According to r2SCAN+rVV10, a neutral vacancy on the Te sublattice (V(Te)) in Ag2BeSnTe4 [I-42m] (Te-rich growth conditions) has an E_form of 1.41 eV.

At the r2SCAN meta-GGA level, a neutral vacancy on the N sublattice (V(N)) in CeTi4N6 [Cmcm] (N-rich growth conditions) shows an E_form of 2.43 eV.

At the r2SCAN meta-GGA level, a neutral Mo vacancy in wolframite-type MnMoO4 [P2/c] (Mo-rich) shows an E_form of 8.27 eV.

At the r2SCAN meta-GGA level, a neutral vacancy on the Pd sublattice (V(Pd)) in LaPdSb [P63/mmc] (Pd-rich growth conditions) shows an E_form of 1.02 eV.

According to r2SCAN meta-GGA, a neutral Ga vacancy in Ga2BiP [I-42d] (Ga-rich) has an E_form of 2.19 eV.

According to r2SCAN+U, a neutral Mn vacancy in Mn3TeO6 [R-3] (Mn-rich) has an E_form of 4.42 eV.

At the r2SCAN meta-GGA level, a neutral N vacancy in orthorhombic ZnSnN2 [Pna21] (N-rich) shows an E_form of 0.80 eV.

At the r2SCAN+rVV10 level, a neutral vacancy on the Se sublattice (V(Se)) in CdGaAl3Sb4Se [R3m] (Se-rich growth conditions) shows an E_form of 3.00 eV.

According to r2SCAN+rVV10, a neutral Sn vacancy in LiSnTe2 [C2/c] (Sn-rich) has an E_form of 1.39 eV.

According to r2SCAN meta-GGA, a neutral Cu vacancy in SmCu4Ag [F-43m] (Cu-rich) has an E_form of 0.99 eV.

According to DFT (PBEsol), a neutral vacancy on the Zn sublattice (V(Zn)) in Y6Pd2Zn [Immm] (Zn-rich growth conditions) has an E_form of 1.46 eV.

At the r2SCAN meta-GGA level, a neutral vacancy on the Ni sublattice (V(Ni)) in cubic nickel(II) oxide (Ni-rich growth conditions) shows an E_form of 2.46 eV.

According to r2SCAN meta-GGA, a neutral vacancy on the N sublattice (V(N)) in cation-ordered wurtzite Zn3WN4 (N-rich growth conditions) has an E_form of 3.35 eV.

At the r2SCAN meta-GGA level, a neutral vacancy on the N sublattice (V(N)) in YTi4N6 [C2/m] (N-rich growth conditions) shows an E_form of 1.93 eV.

At the r2SCAN+U level, a neutral vacancy on the Mn sublattice (V(Mn)) in ZnMnSi2O6 [C2/c] (Mn-rich growth conditions) shows an E_form of 4.55 eV.

According to r2SCAN meta-GGA, a neutral vacancy on the Se sublattice (V(Se)) in TlMo6Se8 [R-3] (Se-rich growth conditions) has an E_form of 2.45 eV.

At the r2SCAN meta-GGA level, a neutral Ag vacancy in Ag2HgGeS4 [Pc] (Ag-rich) shows an E_form of 0.94 eV.

At the r2SCAN meta-GGA level, a neutral vacancy on the C sublattice (V(C)) in Zr2TiC3 [P-3m1] (C-rich growth conditions) shows an E_form of 0.74 eV.

At the r2SCAN+rVV10 level, a neutral vacancy on the Sb sublattice (V(Sb)) in SnSb2Te3 [P-3m1] (Sb-rich growth conditions) shows an E_form of 1.21 eV.

According to r2SCAN+rVV10, a neutral vacancy on the Ag sublattice (V(Ag)) in Ag4SnTe5 [I-4] (Ag-rich growth conditions) has an E_form of 0.77 eV.

At the r2SCANh level, a neutral Se vacancy in AgGa2AsSe2 [I-4m2] (Se-rich) shows an E_form of 2.51 eV.

According to r2SCAN meta-GGA, a neutral vacancy on the Ba sublattice (V(Ba)) in barium monofluorophosphate (BaPO3F) [P21/c] (Ba-rich growth conditions) has an E_form of 12.08 eV.

According to r2SCAN meta-GGA, a neutral vacancy on the Nb sublattice (V(Nb)) in indium niobate (InNbO4) [P2/c] (Nb-rich growth conditions) has an E_form of 15.15 eV.

According to r2SCAN+rVV10, a neutral vacancy on the Cd sublattice (V(Cd)) in ordered Mg0.2Cd0.8S [I-4] (Cd-rich growth conditions) has an E_form of 4.42 eV.

According to r2SCAN meta-GGA, a neutral vacancy on the Al sublattice (V(Al)) in CaPbAl4O8 [Imm2] (Al-rich growth conditions) has an E_form of 11.40 eV.

At the r2SCAN+rVV10 level, a neutral vacancy on the Te sublattice (V(Te)) in Ho5InTe4 [I4/m] (Te-rich growth conditions) shows an E_form of 4.27 eV.

At the r2SCAN meta-GGA level, a neutral vacancy on the O sublattice (V(O)) in TiGeO4 [Cmmm] (O-rich growth conditions) shows an E_form of 4.51 eV.

At the r2SCAN meta-GGA level, a neutral vacancy on the O sublattice (V(O)) in Cu3InO6 [Cmmm] (O-rich growth conditions) shows an E_form of 0.99 eV.

At the r2SCAN meta-GGA level, a neutral vacancy on the N sublattice (V(N)) in Ga2Hf5N3 [R-3m] (N-rich growth conditions) shows an E_form of 3.93 eV.

At the r2SCAN meta-GGA level, a neutral vacancy on the O sublattice (V(O)) in CaTi2SnO6 [Amm2] (O-rich growth conditions) shows an E_form of 4.98 eV.

At the r2SCAN meta-GGA level, a neutral Ni vacancy in Fe3Ni4 [I4/mmm] (Ni-rich) shows an E_form of 0.91 eV.

At the r2SCAN+rVV10 level, a neutral Te vacancy in SrGa2Te4 [Cccm] (Te-rich) shows an E_form of 2.29 eV.